Cr2SiO4 (chromous orthosilicate) (I41/amd, tetragonal) | r2SCAN+rVV10 | density ρ 4.04 g/cm^3 | formation energy with respect to competing phases 100 meV atom⁻¹ | cohesive energy per atom 5.78 eV per atom
LuScCo6B4 (P6/mmm, hexagonal), no spin | DFT-r2SCAN | density ρ 8.36 g/cm^3 | cohesive energy per atom 5.56 eV per atom | DOS(EF) 0.512 per eV per atom